First-principles data

Calculations on Hg substituting for Ag (next to 9 Ag, 1 Bi, 3 Sb and 1 Sr) in SrAg4SbBi (R3m) (1 in 16) with DFT (LDA) yield a DOS within ~0.4 eV of EF of 0.208 states/eV per atom.
Calculations on a neutral native titanium interstitial (Ti_i) in Se4TaTi (P-6m2) (supercell of 24 atoms) with optB88-vdW yield a DOS within ~0.4 eV of EF of 0.609 states/eV per atom.
With DFT-PBEsol, we obtain for P substituting for O (6-fold site) in Li3Fe3TeO8 (R-3m) (12.5% P) (remark: doubtful) a DOS within ~0.4 eV of EF of 0.380 states/eV per atom, a near-EF spin polarization of -41.64 %, a total spin moment ms of the cell of 8.862 μB and a highest spin magnetic moment among all atomic sites of 2.816 μB.
Calculations on mercury on the gallium site (HgGa) in CuGaS2 (R-3m) (1 out of 7) with DFT-PBEsol yield a DOS within ~0.4 eV of EF of 0.379 states/eV per atom.
With PBE+D3(BJ), we obtain for vulcanite (CuTe) (Pmmn) a DOS within ~0.4 eV of EF of 0.369 states/eV per atom.
Calculations on FeLaSi (P4/nmm) with RPBE yield a DOS within ~0.4 eV of EF of 0.827 states/eV per atom.
With DFT-PBEsol, we obtain for SrCu2Sb2 (P4/nmm) a DOS within ~0.4 eV of EF of 0.304 states/eV per atom.
Calculations on vanadium on the silicon site (site 6 of 6) in CGe5Si6 (P3m1) (1 out of 18) with optB88-vdW yield a DOS within ~0.4 eV of EF of 0.151 states/eV per atom, a near-EF spin polarization of 37.18 %, a total spin moment ms of the cell of 1.173 μB and a highest spin magnetic moment among all atomic sites of 1.173 μB.